When the reaction Ru(CO)3(tmm·H)* + H2 → Ru(CO)2(tmm·H)(H2)* + CO on amorphous Al₂O₃ surface with 7.2 OH groups per nm² after Ru(tmm)(CO)₃ reacts with O-H* to form O-Ru(CO)₃(tmm·H)* (simulation cell cross-section 1.11 nm²) is calculated with r2SCAN+rVV10 (remark: not checked against measurements; one patch of a glass that a learned potential made; the precursor's own reaction is doubtful; the slab has a lower form), the reaction energy before product desorption, relative to the separated reactants is 0.93 eV, the ΔE_rxn (separated reactants → separated products) is 1.15 eV and the energy cost of desorbing the volatile by-product is 0.22 eV.
We ran DD-PBE0 on an interstitial N₂ molecule in a-InZnO with In:Zn = 1:1 (mean for sites next to voids, Fermi energy at the conduction band edge, with respect to gaseous N₂) (remark: a learned potential made the glass; not checked against measurements; without dispersion) and found that its formation energy in charge state 0 is 1.75 eV.
When pseudomorphic zinc on silver (110) (1-ML overlayer) is calculated with r2SCAN+rVV10, the work function Φ is 4.22 eV, the shortest interfacial bond length to substrate Ag is 2.63 Å, the average Bader charge of the first-layer atoms is 0.21 e and the absolute value of the Hirshfeld-projected spin moment per atom, top layer is 0.00 μB.
We ran LAK with a full core hole on r2SCAN geometries on an O atom (neighbours In at 2.07 Å (which has 5 O), In at 2.11 Å (5 O), In at 2.14 Å (6 O)) in amorphous In₂O₃ (a-In₂O₃) (no defects, quench #3, broadening = 1 eV, energy calibrated to expt. ZnO peak) (remark: not checked against measurements; a learned potential made the glass) and found that its σ_peak (O K-edge absorption, 1st of 3 peaks) is 0.82 Mb, its X-ray absorption cross-section σ at the 2nd of 3 O K-edge peaks is 0.67 Mb and its O K-edge XANES peak cross-section (peak 3 of 3) is 0.70 Mb.
We ran ωB97M-V//ωB97X-D3(BJ) on the gas-phase dissociation AuCl⁻ → Au⁻ + Cl (remark: not checked against measurements; unsure, as CCSD(T) disagrees) and found that its 0 K dissociation energy is 3.11 eV.
When a C atom (in C3H7ClSi; bonded to 2 H, C and Si) of reacted Si(nPr)Cl3 (split into C3H7ClSi (on O and Ru) and 2 × Cl (on Ru)) on Ru(0001) with a quarter monolayer of atomic oxygen adsorbed at hcp hollows in a (2×2) arrangement (θ = 0.99 nm⁻²) is calculated with RPBE ΔSCF on r2SCAN+rVV10 geometries (remark: its lab check passed, but had no case like this; other products may be lower), the carbon 1s electron binding energy below the Fermi level after calibration against a single experimental peak is 283.75 eV.
We ran PBEsol on r2SCAN+rVV10 geometries on Zr-alloyed SrTiO₃ perovskite with 3 Zr on the Ti sublattice per 8 formula units (one special quasirandom structure, stress-free, space group P1, pseudo-cubic axes ordered a ≤ b ≤ c) (remark: not checked against measurements) and found that its average BEC of Ti along a is 6.34 e, its average Born dynamical charge of Ti along b is 6.35 e, its mean titanium Born dynamical charge along c is 6.28 e, its average BEC of O along a is -2.93 e, its average Born dynamical charge of O along b is -2.94 e and its mean oxygen Born dynamical charge along c is -2.99 e.
When the ionizing electron–MgCl(NH₂) collision in the gas phase that yields the MgCl cation, a neutral NH₂ fragment and 2 free electrons is calculated with r2SCAN-D4//ωB97X-D3(BJ) (remark: not checked against measurements), the 0 K thermochemical threshold energy is 11.09 eV.
We ran rev-vdW-DF2 on r2SCAN+rVV10 geometries on single Mo atom on freestanding pristine monolayer InSe (remark: the same calculation in r2SCAN+rVV10 missed its lab check) and found that its depth of the deepest binding site below the free-atom energy (positive if bound) is 3.18 eV.
When the gas-phase reaction SiHMe(OEt)2 + NH3 → SiHMe(NH2)(OEt) + EtOH is calculated with transition-state theory on PBE0-D3(BJ) (remark: not checked against measurements; the barrier from the reactants' complex may be much higher), the common logarithm of the pseudo-unimolecular rate constant in s⁻¹ at 200 °C with the co-reactant at 100 Pa is -9.7, the common logarithm of the pseudo-unimolecular rate constant in s⁻¹ at 300 °C with the co-reactant at 100 Pa is -7.7 and the common logarithm of the pseudo-unimolecular rate constant in s⁻¹ at 400 °C with the co-reactant at 100 Pa is -6.3.
We ran r2SCAN meta-GGA on heavily doped GaAs (F-43m) with 1.56% substitution of Ga by Zn ([Zn] = 3.4×10²⁰ cm⁻³) (periodically repeated neutral impurity with -43m point symmetry, at the pure host's r2SCAN lattice constants) (remark: not checked against measurements) and found that its mean bond distance between the zinc atom and its first neighbours is 2.434 Å, its off-centre displacement of zinc is 0.00 Å and its mean nearest-neighbour distance at the substitution site in the pristine host is 2.454 Å.
We ran r2SCAN+rVV10 on the band of the rock of CH3 bonded to Si (mixed with the wag of SiH2 bonded to C and Si; Si-C stretch of CH3 bonded to Si; the lower in wavenumber of 2 such; one mode per cell) at the reacting site before the step SiH2CH3* → SiH* + CH4(g) (at two bonded surface atoms (Si-SiH2CH3 and Si-H)) on otherwise H-saturated Si(110) surface (supercell cross-section 1.3 nm²) (remark: not checked against measurements; this method's intensities are noisy on Si and Ge, and weak ones by twofold or more) and found that its surface-normal component of the infrared intensity per cell is 4.4 km/mol.
We ran PBEsol on r2SCAN+rVV10 geometries on La in place of Hf at the 180° domain wall on (100) in polar orthorhombic (Pca21) Hf0.5Zr0.5O2 (with the tetragonal pattern kept and the polar layers in register, cations ordered in planes that alternate along c, charge -1, defect at (0, 0, 0) of the non-polar parent's cell, one defect per 51 Å² of wall, wall moving with oxygen staying in its cation tetrahedron) (remark: not checked against measurements; the fixed cell favours places midway through a step; depends on the cell's width; uncorrected for its images' field, which can attract the wall) and found that its highest overall energy barrier for domain-wall motion past the defect in the easier direction is 0.392 eV and its highest overall energy barrier for domain-wall motion past the defect in the harder direction is 0.393 eV.
We ran r2SCAN+rVV10 on rescaled r2SCAN geometries on O trapped at a vacancy of W in WC (P-6m2) (O next to 5 W and 1 C, host C displaced off the lattice sites, including the vacancy's formation, O taken from H2O with release of H2, removed W referred to the pure element) (remark: not checked against measurements) and found that its dissolution energy neglecting zero-point vibrations is 6.68 eV and its dissolution energy with r2SCAN zero-point correction is 6.47 eV.
We ran HSE06-D3(BJ)//r2SCAN+rVV10 on the etch step (*NH)2(*O)SiF + HCl(g) → (*NH)(*O)SiClF + *NH2 (HCl breaking the Si-N back bond) on amorphous Si2N2O with 1.7 NH2, 3.4 OH and 3.4 NH per nm² (at the Si that starts bonded to F at 1.59, O at 1.64, N at 1.69 and N at 1.71 Å, whose 1.71 Å bond breaks, 1.18 nm² cell) (remark: one patch of a glass that a learned potential made; one site of one small amorphous model; the surface is metastable, as it has a lower form) and found that its calculated pre-reaction bandgap of the thin slab with surface states is 5.19 eV, its HOMO level of the slab before the etch step (E_vac = 0) is -6.20 eV and its vacuum-referenced lowest unoccupied eigenvalue of the slab prior to the step is -1.01 eV.
When NH-covered Al-terminated NiAl(100) (cell cross-section 1.0 nm^2) is calculated with rev-vdW-DF2 (remark: not checked against measurements; the surface itself rearranges; lies above a mixture of thinner and denser layers in rev-vdW-DF2), the mean reaction energy per adsorbate for forming the adlayer from NH₃(g) and H₂(g), at 4.0 nm⁻² is -1.27 eV.
We ran r2SCAN meta-GGA on the Σ25 (534)[11-2] symmetric tilt grain boundary in CsCl-type IrAl (remark: not checked against measurements) and found that its work of separation of the interface is 3.43 J/m2.
When the bimolecular surface reaction of MoCl₅ and BH₂ adsorbates to MoCl₄ and BH₂Cl adsorbates on the (321) face of molybdenum is calculated with RPBE//rev-vdW-DF2 (remark: this method puts whole depositions too far uphill), the ΔEr (each adsorbed species calculated separately) is 0.19 eV.
We ran HSE06-D3(BJ)//r2SCAN+rVV10 on the reaction HfCl4 → HfCl3* + Cl* (opening one of the surface's Si-N bonds) on amorphous Si3N4 with 4.3 F and 4.3 NH per nm² (1.16 nm² cell) (remark: r2SCAN+rVV10 missed its lab check on barriers; its edge-sharing tetrahedra may be unusually reactive; one patch of a glass that a learned potential made; the saddle covers only part of the step; the slab has a lower form) and found that its Ea from the adsorbed state is 1.28 eV and its apparent barrier (transition state vs. separated reactants) is 0.11 eV.
When a Ga atom (neighbours O at 1.84, 1.85 and 1.91 Å; H at 1.62 Å; nearest metal Zn at 2.69 Å; 1.62 Å from the defect) at an O vacancy holding one H (charge +1; as H on metal; the missing O was bonded to 2 Ga and 1 Zn; nearest metals Ga at 1.8 Å, Zn at 1.9 Å, Ga at 2.6 Å, Ga at 2.7 Å and Ga at 3.7 Å) in amorphous In-Ga-Zn oxide (In:Ga:Zn = 2:1:1) is calculated with HSE06 on r2SCAN geometries (remark: such values missed their lab check; a learned potential made the glass), the ⁷¹Ga C_Q is 21.7 MHz and the EFG asymmetry parameter η is 0.80.
We ran rev-vdW-DF2 on C₂H₄* on Si-terminated PtSi(011) (setting with b < a < c) (remark: this method missed its lab check on binding energies) and found that its adsorption free energy in the harmonic approximation at 200 °C and 10 Pa is -0.51 eV, its adsorption free energy in the harmonic approximation at 300 °C and 10 Pa is -0.25 eV and its adsorption free energy in the harmonic approximation at 400 °C and 10 Pa is 0.00 eV.
We ran LAK on r2SCAN geometries on InGaZnO4 (R3m) with Ge on 25% of the In sites (3.1×10²¹ cm⁻³) (crystal with Ga and Zn in separate layers, periodic array of neutral dopants, at the undoped r2SCAN lattice, no spin-orbit coupling) (remark: not checked against measurements) and found that its folding-corrected band slope dE/dk at the Fermi surface relative to the undoped band's is 0.99, its unfolded-band spectral weight at kF is 90 %, its fraction of the band's weight on germanium at the Fermi surface is 7.9 % and its fraction of the band on the replaced host atom prior to doping, at the Fermi surface is 5.9 %.
When the reaction [S]* + Hf(MeCp)2Me(OMe) → Me* + [S]Hf(MeCp)2(OMe)* (Hf(MeCp)2Me(OMe) = methoxo(methyl)bis(methylcyclopentadienyl)hafnium) at a full inhibitor layer of butanethiol (bound by BuSH → C4H9* + S* + ½ H2; 2.7 per nm²) on clean W(110) surface (simulation cell cross-section 1.48 nm²) is calculated with rev-vdW-DF2//r2SCAN+rVV10 (remark: not checked against measurements; from a constrained structure, not a true saddle), the apparent barrier (transition state vs. separated reactants) is 0.73 eV and the Ea from the adsorbed state is 1.54 eV.
We ran LAK ΔSCF on r2SCAN geometries on an O atom (of a hydroxyl; neighbours Ga at 1.92 Å (which has 5 O), In at 2.11 Å (6 O); H at 0.967 Å; 0.97 Å from the defect) at interstitial H (charge -1; as a hydroxyl; nearest metals Ga at 2.4 Å, In at 2.6 Å, In at 2.6 Å, Ga at 2.8 Å and In at 2.9 Å) in a-InGaO (In:Ga = 2:1) (remark: a learned potential made the glass; metals trap two of the electrons, and in HSE06 such forms are almost never as stable as charge +1; without the cell's charged background, about 0.2 eV higher per unit of positive charge) and found that its oxygen 1s core-level binding energy minus its mean value in the film without defects is 1.83 eV.
We ran ωB97X-D3(BJ) on gaseous InF(NH2) (name: amidofluoroindium) and found that its Hirshfeld charge on In is 0.56 e, its Hirshfeld charge on F is -0.39 e, its Hirshfeld partial charge on the amido ligand is -0.18 e, its Hirshfeld Nα − Nβ for the In atom is 0.70, its Hirshfeld Nα − Nβ for the F atom is 0.08 and its sum of Hirshfeld atomic spin populations over the amido ligand is 0.22.
When the reaction BH* → B* + H* (decomposition of an adsorbed fragment; the group's H moves to a surface Ge atom that is three or more bonds from its site) bridging neighbouring atoms of two dimers in one row (Ge and Ge) on otherwise clean silicon (001)-(2×1) surface whose top atomic layer is germanium (periodic surface cell, 2.36 nm²) is calculated with r2SCAN+rVV10 (remark: not checked against measurements; the reference surface relaxed to a lower form; the surface rearranged as it relaxed), the reaction energy to the product, at the best site found is 0.75 eV.
When the interstitial-substitutional C-O pair, with O replacing Ir and displaced from the ideal lattice site, in Ir (No. 225) (108-atom host supercell, solutes separated by 5.16 Å, no host atom adjacent to both, 6 iridium atoms around C and 3 around O) is calculated with RPBE on rescaled r2SCAN geometries (remark: not checked against measurements; may include binding to the vacancy beside O; the interaction reaches far, so further shells and periodic images may matter), the pair binding energy (positive when binding is favorable) is 0.091 eV.
When an interstitial P atom in RuAl (No. 221) (lowest-energy site, P coordinated by 2 Al and 4 Ru) is calculated with r2SCAN meta-GGA, the minimum P-Al distance is 2.15 Å, the minimum P-Ru distance is 2.16 Å and the distance from P to the nearest ideal Al lattice site is 1.49 Å.
When a 4-layer stack of InSe in AbbA CaaC AccA CaaC stacking (atomic planes listed from the bottom, A/B/C for anions and a/b/c for cations) is calculated with r2SCAN+rVV10 (remark: not checked against measurements), the E_VBM relative to the top-surface vacuum level, at k = Γ + 0.11(K − Γ) is -5.740 eV, the share of the VBM partial charge density in layer 1 from the bottom is 16 %, the share of the VBM partial charge density in layer 2 from the bottom is 36 %, the share of the VBM partial charge density in layer 3 from the bottom is 34 %, the share of the VBM partial charge density in layer 4 from the bottom is 14 % and the conduction band minimum at Γ relative to the top vacuum level is -4.543 eV.
We ran r2SCAN ΔSCF on a F-on-O substitution in argutite (GeO₂) (charge +1, atom: O with 3 Ge at 1.86 to 1.95 Å and 1 F at 2.40 Å, 2.4 Å from the defect) (remark: such values missed their lab check) and found that its O 1s core-level shift relative to the perfect crystal is 0.70 eV, its initial-state component of the oxygen 1s XPS chemical shift, referenced to the defect-free host is 0.70 eV and its final-state term of the O 1s CLS (referenced to the defect-free bulk) is 0.00 eV.
We ran r2SCAN ΔSCF on an O atom (neighbours Ga at 1.88 Å (which has 5 O), Ga at 2.02 Å (5 O), In at 2.20 Å (6 O), In at 2.23 Å (5 O)) in amorphous In-Ga oxide (In:Ga = 1:1) (defect-free, quenched sample 2) (remark: not checked against measurements; a learned potential made the glass) and found that its oxygen 1s core-level binding energy minus its mean value in the film without defects is 0.20 eV.
When Si on Hf's site in HfO2 (Pca21) (charge -1, spin 1/2, about C1 symmetry, nucleus: O with 1 Si at 1.70 Å and 2 Hf at 2.09 to 2.24 Å, 1.7 Å from the atom with the most spin) is calculated with DD-PBE0 on HSE06 geometries (remark: the electron may be partly the host's own), the ¹⁷O isotropic hyperfine coupling constant is -34.5 MHz, the ¹⁷O anisotropic hfi parameter (A∥ − a)/2 is -6.29 MHz and the integrated spin magnetization in the atom's Voronoi volume is 0.038 electrons.